Calculated properties

We ran HSE06+D3(BJ) on an O vacancy with added 2 H near the interface of amorphous Al2O3 on SnO(001) (1.1 Å into the a-Al<sub>2</sub>O<sub>3</sub> from interface 1) (remark: one site in one model; one charge is only metastable; this method missed its lab check) and found that its thermodynamic charge transition level ε(+2/0) referenced to the SnO valence band maximum is -0.21 eV.

When a nitrogen-on-oxygen substitution neighboring a phosphorus-on-germanium substitution (N<sub>O</sub>–P<sub>Ge</sub>) in α-quartz germanium oxide (ground-state configuration in each charge state) is calculated with DD-r2SCAN (remark: not checked against measurements), the lowest eigenvalue of the elastic dipole tensor in charge state 0 (positive for lattice expansion) is -4.2 eV, the second-largest principal component of the elastic dipole tensor for charge state 0 (positive if the defect expands the lattice) is -2.1 eV and the elastic dipole tensor, max. principal value (q = 0, > 0 for expansion) is -0.4 eV.

We ran LDA on PBEsol geometries on site-exchange disorder in cubic Zr<sub>3</sub>Al (No. 221) (degree of long-range order η = 0.74, 1 for perfect order, 0 for a random alloy) and found that its Fermi-level DOS per atom is 0.95 states/(eV atom) and its ΔE per atom with respect to the ideal crystal is 0.074 eV atom⁻¹.

We ran HSE06+D3(BJ) on a terminal O atom attached to only one Si near the a-SiO<sub>2</sub>/monolayer MoS<sub>2</sub> heterointerface (0.5 Å into the a-SiO<sub>2</sub> from interface 1) (remark: one site in one model; a metastable level; includes a wider rearrangement of the stack; not converged with the cell's size; this method missed its lab check; includes rebonding) and found that its ΔQ = (Σ m<sub>i</sub> ΔR_i²)^½ between charge states 0 and -1 is 3.8 amu^½ Å.